{"compound": "ZrPd2Au", "space_group": "I4/mmm", "system": "at 5 GPa", "method": "DFT-HSE06", "density of states within about 0.2 eV of the Fermi level [states/eV per atom]": 0.271, "mean Fermi velocity [10⁵ m/s]": 7.094}
{"compound": "La2AlSi", "space_group": "Pmc21", "method": "r²SCAN+SOC", "density of states within about 0.2 eV of the Fermi level [states/eV per atom]": 0.915}
{"compound": "La5SbP4", "space_group": "Immm", "method": "AM05", "density of states within about 0.2 eV of the Fermi level [states/eV per atom]": 0.137}
{"compound": "Cd3ZnIn2", "space_group": "P4/mmm", "method": "rMS-RPBEl", "density of states within about 0.2 eV of the Fermi level [states/eV per atom]": 0.368}
{"compound": "NbAuAl", "space_group": "P63/mmc", "method": "DFT (LDA)", "density of states within about 0.2 eV of the Fermi level [states/eV per atom]": 0.694}
{"compound": "Au4Cu", "space_group": "I4/mmm", "method": "DFT-r2SCAN", "density of states within about 0.2 eV of the Fermi level [states/eV per atom]": 0.282, "Drude plasma energy (mean over directions) [eV]": 8.831, "Drude plasma energy (in the basal plane) [eV]": 8.986, "Drude plasma energy (along c) [eV]": 8.511, "resistivity times mean free path, ρλ (mean over directions) [10⁻¹⁶ Ω m²]": 8.412, "resistivity times mean free path, ρλ (in the basal plane) [10⁻¹⁶ Ω m²]": 8.077}
{"compound": "Ni2CuIn", "space_group": "P4/mmm", "system": "on the lattice of Pd2CuIn", "method": "DFT (LDA)", "density of states within about 0.2 eV of the Fermi level [states/eV per atom]": 0.431, "mean Fermi velocity [10⁵ m/s]": 3.717, "largest spin moment on one atom [μB]": 0.000}
{"compound": "Hf2GeAs3", "space_group": "P-4m2", "method": "DFT-HSE06", "density of states within about 0.2 eV of the Fermi level [states/eV per atom]": 0.259}